DFT results

At the HSE06 level, a neutral N monovacancy (site 2 of 2) in Hf₈Ga₂C₃N₃ in P3̄m1, No. 164 (48-atom cell) shows a density of states within about 0.4 eV of the Fermi energy of 0.237 states/eV per atom.